DFT results

At the r2SCAN+rVV10 level, Pd$_2$PTe$_2$ (P6$_3$/mmc) shows a CIE L* of 86, a CIELAB a* (+ red, − green) of -3, a CIELAB b* of 5 and a C* value in CIELAB color space of 6.
At the r2SCAN level, Ti2AuSi2 (P4/mbm) (remark: metallic, and in good metals electrons carry most of the heat) shows a Pugh's ratio B/G of 1.78, a v$_l$ of 6.00 km s⁻¹, a transverse elastic wave velocity v$_t$ of 3.40 km s⁻¹, an average elastic wave velocity v$_m$ of 3.78 km s⁻¹, a Debye temperature of 456 K and a minimum lattice thermal conductivity κ$_{min}$ of 1.2 W/mK.
At the r2SCAN+rVV10 level, C$_8$H$_{10}$N$_4$O$_4$ (P$\bar{1}$) shows an energy spacing of the two uppermost valence bands of 0.00 eV.
According to r2SCAN, TaNi9Si2 (P4/mmm) has a Ni–Si nearest-neighbor distance of 2.43 angstrom, a Ni–Ni nearest-neighbor distance of 2.45 angstrom and a Ta–Ni nearest-neighbor distance of 2.50 angstrom.
At the r2SCAN level, SnNaCsF$_6$ (Pbcn) shows a density of states effective mass for electrons of 0.67 m_0, an effective DOS N$_c$ (T = 300 K) of 1.4e+19 cm⁻³, a CB1–CB2 separation of 0.47 eV, a density of states effective mass of holes of 17 m_0, an effective density of states in the valence band at 300 K of 1.7e+21 cm⁻³ and an energy spacing of the two uppermost valence bands of 0.00 eV.
According to r2SCAN, Ga$_2$AgLa$_2$ (C2/m) has a CIE L* of 78, a CIELAB a* (+ red, − green) of -1, a CIELAB b* of 2 and a C* value in CIELAB color space of 2.
At the r2SCAN level, Ge$_7$Si$_{25}$ (P1) shows a Si–Si nearest-neighbor distance of 2.35 angstrom and a Ge–Si nearest-neighbor distance of 2.38 angstrom.
At the r2SCAN+rVV10 level, Mg$_2$SiTe$_4$ (Pnma) shows an average atomic basin volume of magnesium from Bader analysis of 6.7 Å^3, an average atomic basin volume of silicon from Bader analysis of 16.2 Å^3 and an average atomic basin volume of tellurium from Bader analysis of 44.6 Å^3.
According to r2SCAN, Al$_4$Si$_2$O$_9$HF$_3$ (Pc) has an average atomic basin volume of aluminum from Bader analysis of 3.1 Å^3, an average atomic basin volume of hydrogen from Bader analysis of 1.8 Å^3, an average atomic basin volume of silicon from Bader analysis of 2.8 Å^3, an average atomic basin volume of oxygen from Bader analysis of 13.1 Å^3 and an average atomic basin volume of fluorine from Bader analysis of 11.7 Å^3.
At the r2SCAN level, RuAg$_2$F$_6$ (P4/mnc) shows an electron effective mass in the ab plane of 16 m_0 and an electron effective mass along the c axis of 28 m_0.
According to r2SCAN, Ni$_2$TiHfGe$_4$ (P4mm) has a 5d-projected electron count per Hf site in the occupied bands of 3.2, a Hf 5d-band center vs. E$_F$ (occupied states) of -2.85 eV, a 3d-projected electron count per Ti site in the occupied bands of 3.0, a Ti 3d-band center vs. E$_F$ (occupied states) of -1.94 eV, a 3d-projected electron count per Ni site in the occupied bands of 8.8 and a Ni 3d-band center vs. E$_F$ (occupied states) of -2.44 eV.
At the r2SCAN level, HfNi9Sn2 (P4/mmm) shows an E$_{form}$ of -0.25 eV per atom.
According to r2SCAN+rVV10, C$_{16}$H$_6$CuN$_8$ (P$\bar{1}$) has a 1s-projected electron count per H site in the occupied bands of 0.6 and a H 1s-band center vs. E$_F$ (occupied states) of -6.23 eV.
At the r2SCAN level, PuLiCsO$_3$ (P2$_1$/m) shows a b-axis hole effective mass of 0.81 m_0 and an effective hole mass m$_h$ parallel to [101] of 42 m_0.
According to r2SCAN+rVV10, NaIrH2Cl8 (C2/m) has an electric field gradient V$_{zz}$ at Na of -0.64 ×10²¹ V/m², an asymmetry parameter η of the Na EFG tensor of 0.00, a Na quadrupolar coupling magnitude of 1.61 MHz, a highest-frequency Na NQR line of 0.803 MHz, an electric field gradient V$_{zz}$ at H of 2.25 ×10²¹ V/m² and an asymmetry parameter η of the H EFG tensor of 0.02.
At the r2SCAN level, CrB-type GaSc shows a plasma frequency of 3.52 eV, a root-mean-square Fermi velocity of 3.85 ×10⁵ m/s, a ρλ of 16.2 ×10⁻¹⁶ Ω m², a lowest Drude plasma frequency of 2.92 eV, a largest intraband plasma frequency of 3.90 eV and a ρλ product along the best axis of 12.7 ×10⁻¹⁶ Ω m².
At the r2SCAN+rVV10 level, C$_{10}$H$_{10}$Cl$_5$FeN$_2$ (Ama2) shows an electron effective mass along the b axis of 44 m_0.
At the r2SCAN level, Sn$_7$Co$_2$Y$_3$ (Cmmm) shows a Co–Sn nearest-neighbor distance of 2.43 angstrom and an Y–Sn nearest-neighbor distance of 3.19 angstrom.
According to r2SCAN+rVV10, InSnF3 (P21/m) has a density of states effective mass of holes of 2.1 m_0, an effective density of states in the valence band at 300 K of 7.5e+19 cm⁻³ and an energy spacing of the two uppermost valence bands of 1.53 eV.
At the r2SCAN+rVV10 level, Ba2SrLaSe4 (P2/m) shows an electric field gradient V$_{zz}$ at Sr of 1.16 ×10²¹ V/m², an asymmetry parameter η of the Sr EFG tensor of 0.04, a Sr quadrupolar coupling magnitude of 8.54 MHz, a highest-frequency Sr NQR line of 1.42 MHz, an electric field gradient V$_{zz}$ at La of 1.83 ×10²¹ V/m² and an asymmetry parameter η of the La EFG tensor of 0.27.
According to HSE06, CuGeAsS (R3m) has a computed band gap of 0.39 eV.
At the r2SCAN+rVV10 level, ThS2Cl2 (C2/m) shows a density of states effective mass of holes of 9.4 m_0, an effective density of states in the valence band at 300 K of 7.2e+20 cm⁻³ and an energy spacing of the two uppermost valence bands of 0.53 eV.
According to r2SCAN, RhHoGe$_2$ (Immm) has a second-order elastic constant C$_{44}$ of 59.5 GPa, a second-order elastic constant C$_{55}$ of 34.1 GPa and a second-order elastic constant C$_{66}$ of 55.8 GPa.
According to r2SCAN + spin-orbit coupling, Na2BaNb2O7 (Imm2) has a r2SCAN band gap with spin-orbit coupling of 2.87 eV.